* CaPb₃Ge₂O₈ [C2]: HSE CBM effective mass 1.21 m_e
* Mg₂YCu₂Ge₂ [R3̄m]: r²SCAN length of lattice vector a 4.217 angstrom, cell length c 24.31 angstrom
* Nb5In [P4/mmm], (110) surface, 9.6 Å film: r²SCAN D(E) averaged from about 0.2 eV below to about 0.2 eV above EF 1.092 states/eV per atom
* Ti2Pt2Pd [P4/mbm]: EAM (force field) lowest optical phonon frequency at Γ (imaginary shown as negative) -71.68 cm^-1
* hexagonal ZnIn₂S₄ [P3̄m1], Pb incorporated on the In sublattice (6-fold site), 1 in every 12 substituted: rVV10 (remark: doubtful) net spin magnetic moment per cell 0.333 μB, highest spin moment of any atom 0.058 μB
* YAu₃Ga₂(100) slab [C2/m], slab thickness = 7.6 Å: GGA-PBEsol D(E) averaged from about 0.2 eV below to about 0.2 eV above EF 0.557 states/eV per atom
* Fe4Al3 [I4/mmm], (001) surface, 9.8 Å film: HSE (remark: doubtful) spin polarization ratio near the Fermi energy -44.27 %
* zinc-blende BP [F4̄3m], Br incorporated on the P sublattice, 1 in every 27 substituted: WC (remark: doubtful) net spin magnetic moment per cell 0.380 μB, highest spin moment of any atom 0.048 μB
* HfTi₂O(100) slab [Cmmm], slab thickness = 11.4 Å: r²SCAN workfunction 4.00 eV
* K₄HClBr₂ [P2/m], S incorporated on the Cl sublattice, 1 in every 4 substituted: HSE ΔE_sub 3.29 eV
* Pt₂Al₃ [P3̄m1]: rMS-RPBEl D(E) averaged from about 0.4 eV below to about 0.4 eV above EF 0.184 states/eV per atom
* Rb2LiFeF6 [Fm-3m]: SCAN+rVV10 highest spin moment of any atom 4.262 μB